crystal  space group  system  method  remark  result
Al3YN4  Cm  vanadium-for-yttrium substitution, an ordered alloy  HSE06 hybrid DFT  this method missed its lab check on levels  0–0 transition energy for electron capture starting from charge state +2 2.41 eV; Franck–Condon shift for electron capture at charge +2 0.74 eV; ⟨ħω⟩ (e⁻ capture, initial q = +2) 97 meV; HR factor S, lower limit (e⁻ capture, charge state +2) 7.7; classical CC-diagram barrier to nonradiative electron trapping by a defect of charge +2 0.94 eV; vertical emission energy for radiative electron capture by the +2 state 1.67 eV
the gas-phase dissociative electron attachment e⁻ + Ti(NMe2)3(O2CH) → Ti(NMe2)2(O2CH) + NMe2⁻  -  -  r²SCAN-D4//ωB97X-D3(BJ)  not checked against measurements  thermochemical threshold at 0 K 2.63 eV
indium gallium oxide (amorphous, 2 In per 1 Ga)  -  O atom (bonded to 2 In and 1 Ga; 3.77 Å from the defect) at an O vacancy holding two H (charge +2; as one H on metal and a hydroxyl; the missing O was bonded to 2 In and 2 Ga; nearest metals Ga at 1.8 Å, Ga at 1.9 Å, In at 2.7 Å, In at 3.2 Å and Ga at 3.5 Å)  r2SCAN meta-GGA  not checked against measurements; a learned potential made the glass; includes a lasting rearrangement of the glass; without the cell's charged background, about 0.2 eV higher per unit of positive charge; with the core hole its sign may differ  initial-state O 1s binding energy relative to the average for oxygen in the defect-free film 0.60 eV; initial-state ΔBE(O 1s) vs. the same atom without the defect 0.22 eV
B-O bond cleavage in the borosilicate glass cluster model BF2-OSi(OH)3 by two HF molecules in aqueous solution  -  3 further explicit waters, etchant at 1 mol/L, its parts already together, an alternative to the lowest path found, associative path  ωB97M-V/C-PCM//B3LYP-D4  this method missed its lab check; rough, as a constrained structure stands in for a saddle  ΔG‡ at 25 °C (maximum rise in G from the reactants or any prior minimum) 79.5 kJ/mol
Ni atom inserted into amorphous Ta3N5  -  charge +2, Fermi level at mid-gap, mean over cells' lowest sites  DD-PBE0 on r²SCAN geometries  not checked against measurements; a learned potential made the glass  E_sol (ref. free Ni atom) -4.82 eV
Ge-I  -  bismuth-phosphorus pair (BiGe–PGe), at the measured lattice, charge +1, spin 1/2, about Cs symmetry, nucleus: Ge with 3 Ge at 2.42 to 2.44 Å and 1 Bi at 2.70 Å, 4.52 Å from the atom with the most spin, mean of 2 alike  HSE06 hybrid DFT  this charge is never the stable one; the isotropic part lacks core polarization  germanium-73 hyperfine tensor eigenvalue closest to zero -12.1 MHz; ⁷³Ge principal hyperfine coupling constant of intermediate magnitude -12.6 MHz; germanium-73 hyperfine interaction along the principal axis of strongest coupling -26.0 MHz
fluorinated (-111) face of monoclinic-phase HfO2 carrying 18.3 fluorine atoms per square nanometer  -  surface F atom (bonded to Hf; 0.5 Å below the adsorbate-free surface's top heavy atom) beside intact adsorbed W(CO)6, coverage 0.76 per nm²  PBEsol ΔSCF on r²SCAN+rVV10 geometries  its lab check passed, but had no case like this; the surface is metastable, as it has a lower form; a bond of the surface opens  E_B(F 1s) (adsorbate-free surface E_vac = 0, calibrated to one experimental line) 690.99 eV
dissociation of adsorbed H2 into 2 adsorbed H atoms on Ir(211) at a F precoverage of 14.6 nm⁻²  -  1.09 nm² cell  rev-vdW-DF2  the layer has a lower arrangement that the search missed; the layer rearranges into a higher form than its reference, and a lower one may exist; getting through the layer probably has a higher barrier  H···H distance in the TS, breaking bond 1.33 Å; ν_imag of the transition state (magnitude, slab frozen) 554 cm⁻¹; Q_ads^TS (Bader, net) 0.18 e; E_ZPE(TS) − E_ZPE(IS) 0.04 eV
yttrium-doped monoclinic HfO2 (P21/c) with a dopant cation fraction of 12.5%, compensating oxygen vacancies at a site fraction of 3.12% and the dopants filling neighboring cation planes one by one along the polar phase's c direction  -  stress-free, Hf28Y4O62 cell  r2SCAN meta-GGA  not checked against measurements; a more distorted form of the stress-free polar phase is lower  total energy relative to the ferroelectric orthorhombic phase (Pca21) -36.9 meV per formula unit
GaN(0001) with 0.75 ML F (relative to top-layer Ga)  -  ligand transfer F* + Hacac → acac* + HF, which hands acac to a top Ga atom (originally bonded to 3 N and 3 F), 1.40 nm² cell  HSE06-D3(BJ)//r²SCAN+rVV10  not checked against measurements; the polar slab has an unscreened field  E_ads before reaction (negative = bound) -3.08 eV
five-coordinate site of α-AlF3(01-12)  -  ligand transfer F* + HBr → Br* + HF, which hands Br to a top Al atom (originally bonded to 5 F), 1.92 nm² cell  RPBE//r²SCAN+rVV10  not checked against measurements  most strongly bound state energy found, relative to the isolated reactants -0.45 eV
a single Si adatom on Mo(211)  -  -  r²SCAN+rVV10  the slab's magnetism may be an artefact  energy change upon incorporation by exchange with a surface atom 0.624 eV
hydroxylated alpha-Al2O3 (0001) surface with 15.3 bridging OH groups per square nanometre  -  reaction Ni(CO)4 → Ni(CO)3* + CO (neutral ligand's displacement), 1.37 nm² cell  r²SCAN+rVV10  not checked against measurements  E_a (relative to the adsorbed state) 1.13 eV; E_TS relative to separated reactants 0.65 eV; E_b,rev referenced to the adsorbed products 0.38 eV; overall reaction barrier, maximum energy rise from any state to a subsequent state, including product desorption 1.13 eV
α-quartz SiO2  P3221  S on O's site next to Sn on Si's site, charge +3, spin 1/2, about C1 symmetry, nucleus: S with 2 O at 1.55 Å, part of the defect and with the most spin  HSE06 hybrid DFT  the sign means little, as η is near 1  ³³S NQCC -31.6 MHz; asymmetry parameter of the electric-field-gradient (EFG) tensor 0.91
CH3CH(CH3)NCHCH3* → CH3CH(CH3)NCCH3* + H*, Al/Cu-terminated θ-CuAl2(101)  -  -  harmonic transition-state theory on rev-vdW-DF2  this method missed its lab check on barriers  log10(k_f/s⁻¹) at 200 °C 6.1; log10(k_f/s⁻¹) at 300 °C 7.4; log10(k_f/s⁻¹) at 400 °C 8.3; log10(k_rev/s⁻¹) at 300 °C, per site at unit coverages 6.5; log10 of the reactive sticking coefficient at 300 °C -0.5
θ-TaN  P-6m2  Pd on Ta's site next to a vacancy of Ta, in the lowest form on its migration path  GGA-PBEsol  a rival form or path lies close; not checked against measurements  lowest principal value of the force dipole tensor (positive when it dilates the crystal) -21.5 eV; median of the three elastic dipole tensor eigenvalues (positive when the crystal tends to expand) -0.1 eV; maximum eigenvalue of the elastic dipole tensor P_ij (positive = expansive) 1.5 eV